Simulation summary

reaction Al(iPr-amd)I2* → Al(iPr-amd)I* + I* on Al/Cu-terminated η2-CuAl(001) (axes b < c < a), iPr-amd: N,N'-diisopropylacetamidinate | harmonic transition-state theory on r2SCAN+rVV10//rev-vdW-DF2 (remark: the same calculation in rev-vdW-DF2 missed its lab check on barriers; no saddle, as the path falls straight to the products) | log10 of the forward rate constant in s⁻¹ (200 °C) 12.7 | log10 of the forward rate constant in s⁻¹ (300 °C) 12.7 | log10 of the forward rate constant in s⁻¹ (400 °C) 12.6 | log10 of the backward rate constant in s⁻¹ (300 °C, per site at unit coverages) 9.8 | log10 of the reaction probability per collision from the gas (300 °C) 0.0
the reaction SiHCl3* → SiHCl2* + Cl* on Ru/Si-terminated CsCl-type RuSi(110) precovered with 6.2 CO per nm², 0.97 nm² cell | harmonic transition-state theory on r2SCAN+rVV10//rev-vdW-DF2 (remark: the same calculation in rev-vdW-DF2 missed its lab check on clean surfaces' barriers; DFT didn't follow the whole path) | log10 of the forward rate constant in s⁻¹ (200 °C) -2.2 | log10 of the forward rate constant in s⁻¹ (300 °C) 0.1 | log10 of the forward rate constant in s⁻¹ (400 °C) 1.8 | log10 of the reaction probability per collision from the gas (300 °C, if the layer doesn't block it) -10.5
the reaction SiHN(CH3)2* → N(CH3)2* + SiH* on Ni/Si-terminated NiSi(010) (axes b < a < c) | harmonic transition-state theory on rev-vdW-DF2 (remark: this method missed its lab check on barriers) | log10 of the forward rate constant in s⁻¹ (200 °C) 10.5 | log10 of the forward rate constant in s⁻¹ (300 °C) 11.0 | log10 of the forward rate constant in s⁻¹ (400 °C) 11.4 | log10 of the backward rate constant in s⁻¹ (300 °C, per site at unit coverages) 11.7
dissociation of adsorbed HfNF2 into adsorbed HfF2 and N on Hf/N-terminated HfN(100) | harmonic transition-state theory on r2SCAN+rVV10//rev-vdW-DF2 (remark: the same calculation in rev-vdW-DF2 missed its lab check on barriers; the saddle has no imaginary mode on a rigid slab; a much lower path may exist) | log10 of the forward rate constant in s⁻¹ (200 °C) -17.9 | log10 of the forward rate constant in s⁻¹ (300 °C) -12.4 | log10 of the forward rate constant in s⁻¹ (400 °C) -8.5 | log10 of the backward rate constant in s⁻¹ (300 °C, per site at unit coverages) 6.8
the reaction Ru(CH2CHCHCH2)(PhEt)* → Ru(CH2CHCHCH2)* + PhEt* on Ru(0001) precovered with 5.0 O per nm², 1.59 nm² cell, PhEt: ethylbenzene | harmonic transition-state theory on rev-vdW-DF2 (remark: this method missed its lab check on clean surfaces' barriers; a pose with a barely broken bond is lower; an adsorbed state may be short-lived; may be too fast, as any rise to the separated fragments isn't counted) | log10 of the forward rate constant in s⁻¹ (200 °C) 11.1 | log10 of the forward rate constant in s⁻¹ (300 °C) 11.4 | log10 of the forward rate constant in s⁻¹ (400 °C) 11.6
reaction Rh(EtCp)(chd)* → Rh(cyclo[CH2CHCHCHCHCH])(EtCp)* + H* on Rh(211) precovered with 7.9 O per nm², 1.78 nm² cell, chd: 1,3-cyclohexadiene | harmonic transition-state theory on r2SCAN+rVV10//rev-vdW-DF2 (remark: the same calculation in rev-vdW-DF2 missed its lab check on clean surfaces' barriers; the layer rearranges into a higher form than its reference, and a lower one may exist; an adsorbate's ring lies on the surface, and has nearly left its metal; the slab's lower magnetic state isn't used; may be too fast, as any rise to the separated fragments isn't counted) | log10 of the forward rate constant in s⁻¹ (200 °C) 2.4 | log10 of the forward rate constant in s⁻¹ (300 °C) 4.3 | log10 of the forward rate constant in s⁻¹ (400 °C) 5.6
dissociation step *CH3CH(CH3)NCC → *CH3CH(CH3)N + *C2 on the (110) facet of CoSi2 terminated by both Co and Si | harmonic transition-state theory on optB88-vdW//rev-vdW-DF2 (remark: the same calculation in rev-vdW-DF2 missed its lab check on barriers) | log10 of the forward rate constant in s⁻¹ (200 °C) 7.3 | log10 of the forward rate constant in s⁻¹ (300 °C) 8.4 | log10 of the forward rate constant in s⁻¹ (400 °C) 9.2 | log10 of the backward rate constant in s⁻¹ (300 °C, per site at unit coverages) 3.7
reaction Ir(C2H4)2(Cp)* → Ir(C2H4)(Cp)* + C2H4* on Ir(111) precovered with 7.4 O per nm², lateral cell area: 1.61 nm² | harmonic transition-state theory on rev-vdW-DF2 (remark: this method missed its lab check on clean surfaces' barriers; the barrier may be far too high, as the path may not begin at the reactant's lowest pose; DFT didn't follow the whole path; may be too fast, as any rise to the separated fragments isn't counted) | log10 of the forward rate constant in s⁻¹ (200 °C) 0.2 | log10 of the forward rate constant in s⁻¹ (300 °C) 2.6 | log10 of the forward rate constant in s⁻¹ (400 °C) 4.3